dissociation of [Ta(C2H3O2)(OH)5]⁻ into [TaO(C2H3O2)(OH)4]²⁻ and H⁺ in water, ligand, in any protonation state: acetate
functional: ωB97M-V/SMD//B3LYP-D4 with 12 explicit outer waters
remark: this method missed its lab check; the method's mean absolute error on like measurements is 1.6 log units
dissociation constant (pKa, 25 °C): 8.6
standard Gibbs free energy of reaction at 25 °C: 48.8 kJ mol⁻¹

loss of H⁺ from [Cu(C3H4N2)2(H2O)3]²⁺ to form [Cu(C3H4N2)2(OH)(H2O)2]⁺ in aqueous solution, ligand, in any protonation state: imidazole
functional: PBE0-D3(BJ)/SMD//B3LYP-D4 with 12 explicit outer waters
remark: the same calculation in ωB97M-V/SMD missed its lab check; the method's mean absolute error on like measurements is 2.2 log units
dissociation constant (pKa, 25 °C): 5.7

loss of H⁺ from [Cr(CH3N5)(OH)(H2O)4]²⁺ to form [Cr(CH3N5)(OH)2(H2O)3]⁺ in aqueous solution, ligand, in any protonation state: 5-aminotetrazolate
functional: ωB97M-V/SMD//B3LYP-D4 with no outer waters and a literature proton hydration energy
remark: this method missed its lab check; the method's mean absolute error on like measurements is 4.1 log units
dissociation constant (pKa, 25 °C): 0.6
standard Gibbs free energy of reaction at 25 °C: 3.6 kJ mol⁻¹

the aqueous equilibrium [Sc(C2HO4)(H2O)5]²⁺ ⇌ [Sc(C2O4)(H2O)5]⁺ + H⁺, ligand, in any protonation state: oxalate
functional: LC-ωPBE-D3(BJ)/SMD//B3LYP-D4 with no outer waters and a literature proton hydration energy
remark: the same calculation in ωB97M-V/SMD missed its lab check; the method's mean absolute error on like measurements is 4.1 log units
dissociation constant (pKa, 25 °C): -3.6

dissociation of [Sn(C6H5O7)(H2O)]⁻ into [Sn(C6H4O7)(H2O)]²⁻ and H⁺ in water, ligand, in any protonation state: citrate
functional: LC-ωPBE-D3(BJ)/SMD//B3LYP-D4 with no outer waters and a literature proton hydration energy
remark: the same calculation in ωB97M-V/SMD missed its lab check; the method's mean absolute error on like measurements is 4.1 log units
dissociation constant (pKa, 25 °C): 9.6

dissociation step [Fe(CH3N5)2(OH)2(H2O)2]⁺ = [Fe(CH2N5)(CH3N5)(OH)2(H2O)2] + H⁺ (aqueous), ligand, in any protonation state: 5-aminotetrazolate
functional: PBE0-D3(BJ)/SMD//B3LYP-D4 with 12 explicit outer waters
remark: the same calculation in ωB97M-V/SMD missed its lab check; the method's mean absolute error on like measurements is 2.2 log units
dissociation constant (pKa, 25 °C): 3.2

deprotonation of aqueous [Ru(C2H3N3)2(H2O)4]³⁺ to give [Ru(C2H3N3)2(OH)(H2O)3]²⁺ and H⁺, ligand, in any protonation state: 1,2,4-triazole
functional: r2SCAN-D4/SMD//B3LYP-D4 with no outer waters and a literature proton hydration energy
remark: the same calculation in ωB97M-V/SMD missed its lab check; the method's mean absolute error on like measurements is 4.0 log units
dissociation constant (pKa, 25 °C): -5.7

acid dissociation [Sr(NO3)(H2O)8]⁺(aq) ⇌ [Sr(NO3)(OH)(H2O)6](aq) + H2O + H⁺(aq), ligand, in any protonation state: nitrate
functional: ωB97M-V/SMD//B3LYP-D4 with no outer waters and a literature proton hydration energy
remark: this method missed its lab check; the method's mean absolute error on like measurements is 4.1 log units
dissociation constant (pKa, 25 °C): 17.9
standard Gibbs free energy of reaction at 25 °C: 102.0 kJ mol⁻¹